We ran HSE06 hybrid DFT on Ba<sub>3</sub>AsI<sub>3</sub> perovskite and found that its calculated lowest direct bandgap is 1.36 eV.
When InCsSiS<sub>4</sub> [P4/nbm] is calculated with r2SCAN+rVV10, the magnetic moment is 0.00 μ_B/atom.
We ran r2SCAN meta-GGA on Ti4AlSiC2 [P-6m2] and found that its energy above the convex hull of competing phases is 34 meV atom⁻¹ and its DOS at E<sub>F</sub> is 0.37 per eV per atom.
When KCdI3 [Cmcm] (temperature: 300) is calculated with PET-OMat, anharmonic (SCPH) (on a structure that the potential relaxed and DFT didn't), the lowest static mode wavenumber in the superlattice at 300 K from SCPH using a machine-learned force field is 14 cm^-1, the lowest static phonon frequency among unit-cell-doubling modes at 300 K from SCPH using a machine-learning interatomic potential is 14 cm^-1, the SCPH anharmonicity score at 300 K computed with a machine-learned interatomic potential is 0.53, the vibrational contribution to the free energy at 300 K by SCPH with a machine-learned force field (MLFF) is -95.5 meV atom⁻¹ and the temperature above which the structure is dynamically stable by SCPH with a machine-learning interatomic potential is 0.0 K.
When ordered Zr<sub>0.75</sub>Ti<sub>0.25</sub>O<sub>2</sub> [Pc] is calculated with r2SCAN meta-GGA, the calculated lowest direct bandgap is 3.75 eV.
We ran r2SCAN meta-GGA on IrCsAs [P4/nmm] and found that its phonon-limited resistivity at 300 K along the most conductive direction (r2SCAN) is 25.27 μΩ cm.
When Tl2ZrS3 [P21/m] is calculated with r2SCAN meta-GGA, the largest principal effective mass of holes is 1.25 m_e, the VB1–VB2 splitting at the VBM is 0.53 eV, the minimum energy separation to the next conduction band for states near the CBM is 0.15 eV, the minimum VB1–VB2 splitting over states near the VBM is 0.42 eV and the average effective mass of the heavier carrier is 1.29 m_e.
When NbSnS<sub>2</sub> [R-3m] (wavelength: 633, thickness: 10) is calculated with PBE, for the best-conducting or the mean polarisation, the lowest plasmon energy (best-conducting or mean polarization) is 19.13 eV.
When Ag<sub>3</sub>Ti<sub>4</sub>O [P-3m1] is calculated with r2SCAN meta-GGA, the cell volume per atom is 15.4 A^3/atom.
When Ce<sub>2</sub>SbON [Cmme] (temperature: 300) is calculated with Boltzmann equation in PET-OMat, on a structure that the potential relaxed and DFT didn't, the average κ<sub>L</sub> at 300 K (MLIP, BTE) is 4.74 W/mK, the lattice contribution to the thermal conductivity at 300 K, maximum over all directions (Boltzmann transport, machine-learnt potential) is 7.09 W/mK, the lowest directional lattice thermal conductivity at 300 K from the Boltzmann transport equation with a machine-learning interatomic potential is 1.50 W/mK, the max/min LTC anisotropy at 300 K (MLIP-BTE) is 4.71, the mean phonon thermal conductivity κ<sub>ph</sub> at 300 K for isotopically pure material (Boltzmann transport, machine-learned force field) is 4.77 W/mK and the MLIP-predicted mean relative line width of the phonon modes at 300 K from the Peierls-Boltzmann equation is 1.8 %.
When BiBr<sub>3</sub> [C2/m] is calculated with r2SCAN+D4, the calculated VBM–CBM gap is 3.10 eV.
We ran DD-RSH-CAM with spin-orbit coupling on paraelectric Al<sub>2</sub>BaO<sub>4</sub> and found that its calculated VBM–CBM gap is 7.81 eV. Experiment gives Al2BaO4 (P63) a band gap of 5.8 eV (approximate).
When RhCoNa<sub>2</sub>O<sub>4</sub> [R-3m] (temperature: 300, grain: 20) is calculated with Boltzmann equation in PET-MAD, on a structure that the potential relaxed and DFT didn't, the average κ<sub>L</sub> at 300 K (MLIP, BTE) is 28.11 W/mK, the lattice contribution to the thermal conductivity at 300 K, maximum over all directions (Boltzmann transport, machine-learnt potential) is 38.94 W/mK, the lowest directional lattice thermal conductivity at 300 K from the Boltzmann transport equation with a machine-learning interatomic potential is 6.44 W/mK, the max/min LTC anisotropy at 300 K (MLIP-BTE) is 6.05, the mean phonon thermal conductivity κ<sub>ph</sub> at 300 K for isotopically pure material (Boltzmann transport, machine-learned force field) is 28.12 W/mK and the MLIP-predicted mean relative line width of the phonon modes at 300 K from the Peierls-Boltzmann equation is 1.0 %.
When SnPtLi [F-43m] is calculated with r2SCAN meta-GGA, the magnetic moment is 0.00 μ_B/atom.
We ran rev-vdW-DF2 on Tl2IBr [Pmma] and found that its E<sub>form</sub> is -0.73 eV per atom.
When tetragonal CsN<sub>3</sub> [I4/mcm] is calculated with r2SCAN meta-GGA, the total (electronic + ionic) dielectric constant is 5.7.
When AuAg<sub>3</sub>I<sub>4</sub> [P-43m] is calculated with r2SCAN+rVV10, the E<sub>form</sub> is -0.14 eV per atom.
When CaCs<sub>2</sub>GeBr<sub>6</sub> [R-3] is calculated with r2SCAN+rVV10, the E<sub>form</sub> is -1.72 eV per atom.
When SnZrCs2Te4 [C2/c] is calculated with r2SCAN, of the electrons alone, at long wavelengths, the birefringence magnitude is 0.735 and the optical index n is 2.601.
We ran r2SCAN meta-GGA on AgLiF<sub>4</sub> [I4/mcm] and found that its E<sub>form</sub> is -1.86 eV per atom.
When Ce<sub>3</sub>Te<sub>4</sub> [I-43d] is calculated with a learned potential, at 300 K with vibrations, on a structure that the potential relaxed and DFT didn't, the volume at 300 K from a machine-learned potential including vibrational effects is 30.90 A^3/atom.
When Ti3Ir2PdGa3 [P-62m] is calculated with r2SCAN meta-GGA, the volumetric mass density is 10.30 g/cm3, the cohesive energy E<sub>c</sub> is 5.37 eV per atom and the DOS at E<sub>F</sub> is 0.23 per eV per atom.
When ZrCu<sub>2</sub>Cl<sub>6</sub> [C2] is calculated with r2SCAN+rVV10, the volumetric mass density is 3.54 g/cm3, the energy above the convex hull of competing phases is 8 meV atom⁻¹ and the cohesive energy E<sub>c</sub> is 3.93 eV per atom.
When AlAg<sub>2</sub>Ti<sub>2</sub> [I4/mmm] is calculated with r2SCAN meta-GGA, the calculated VBM–CBM gap is 0.00 eV.